Calculated properties

DFT-r2SCAN gives yttrium molybdate (Y2Mo3O12) (R-3c, no. 167) a B0 of 45 GPa.
r2SCAN+rVV10 predicts that the (10-11) face of HgInPSe (R3m, no. 160) has a surface formation energy of 0.67 J m⁻².
r2SCAN+U gives Ta2VO6 (Pbcn) a total magnetic moment per atom of 0.00 μ_B/atom.
r2SCAN+rVV10 predicts that Te4S (C2, no. 5) has a B0 of 21 GPa.
DFT-r2SCAN predicts that ScAl13N14 (P3) has a maximum electromechanical coupling coefficient k_t² of 8.6 %, a piezoelectric charge coefficient d33 along the direction of its maximum of 6.5 pC/N, a highest longitudinal piezoelectric stress constant of 1.69 C m⁻², a largest thin-film transverse piezoelectric coefficient e31,f of 1.17 C m⁻², a maximum longitudinal piezoelectric voltage coefficient of 64.3 mV m/N and a (e31,f²/ε)_max of 14.4 GPa.
DFT-r2SCAN predicts that the (111) surface of HfBeGa2 (P4/mmm) has an E_vac − EF of 4.50 eV.
r2SCAN+rVV10 gives RbKSi6As6 (Cm) a total magnetic moment per atom of 0.00 μ_B/atom.
DFT-r2SCAN predicts that Mg2TiNi2 (P-3m1, no. 164) has an E_f of -0.14 eV/atom.
DFT-r2SCAN gives Ba3Be4Si4B4O21 (Pc, no. 7) an atomic volume of 10.3 Å^3/atom.
DFT-r2SCAN predicts that the (081) surface of V2Cr2SiB6 (Cmmm) (no spin) has a surface formation energy of 2.27 J m⁻².
r2SCAN's bands fitted to HSE06's (with spin-orbit coupling) gives As2Te2Se (R-3m, no. 166) (temperature: 600, bands: hse06, carriers: electrons, doping: 19) a HSE06+SOC band gap of the bands used of 0.62 eV.
DFT-HSE06 predicts that LiCuH2 (P-4m2, no. 115) has a computed smallest direct band-gap energy Eg,dir of 3.16 eV and a density ρ of 3.52 g/cm3.
r2SCAN+rVV10 predicts that Cd2AsI (Pna2_1, no. 33) has a total magnetic moment per atom of 0.00 μ_B/atom.
HSE06, on the structure from r2SCAN+U predicts that Magnéli phase Ti7O13 has an ε_inf of 6.46.
DFT-r2SCAN predicts that Sr2HfGeO6 (I4/m, no. 87) has a total magnetic moment per atom of 0.00 μ_B/atom.
DFT-r2SCAN predicts that Ta2V3Ge (Cmcm) has an E_f of -0.27 eV/atom.
DFT-r2SCAN predicts that vanadium difluoride (VF2) (Pa-3, no. 205) has a density ρ of 4.38 g/cm3, a decomposition energy (negative if stable) of 15 meV per atom and an E_coh of 5.17 eV/atom. As measured, VF2 (tetragonal, P42/mnm) has a density of 3960 kg/m³.
DFT-r2SCAN gives the (111) face of Cs2KCrF6 (Fm-3m, no. 225) a surface formation energy of 0.39 J m⁻².
r2SCAN+rVV10 predicts that AgIn2MoS2 (P-6m2, no. 187) has an atomic volume of 20.8 Å^3/atom.
r2SCAN+U predicts that ZnFeO2 (P42/mmc) has a total magnetic moment per atom of 0.00 μ_B/atom.
r2SCAN+D4 gives PtSiS (R3m, no. 160) (temperature: 300) a lattice thermal conductivity along [001] at 300 K obtained by solving the BTE with r2SCAN force constants of 44.77 W m-1 K-1.
DFT-r2SCAN predicts that NaTaO2 (P63/mmc) has an a-axis lattice thermal conductivity at 300 K (r2SCAN, phonon BTE) of 65.13 W m-1 K-1, a b-axis lattice thermal conductivity at 300 K from the Boltzmann transport equation with r2SCAN of 65.13 W m-1 K-1, a lattice thermal conductivity along [001] at 300 K obtained by solving the BTE with r2SCAN force constants of 5.60 W m-1 K-1, a MFP below which phonons contribute 50% of κ_lat at 300 K (r²SCAN, BTE) of 68.9 nm, a mean κ_lat at 300 K with no phonon–isotope scattering (r2SCAN phonon BTE) of 45.31 W m-1 K-1 and a Γ_4ph/Γ_total of heat-carrying phonons at 300 K (r2SCAN, BTE) of 5.0 %.
DFT-r2SCAN gives the (011) face of YReCo (Imma, no. 74) an E_vac − EF of 2.88 eV.
DFT-HSE06 predicts that yttrium oxyorthogermanate (Y2GeO5) (C2/c, no. 15) has a total magnetic moment per atom of 0.00 μ_B/atom.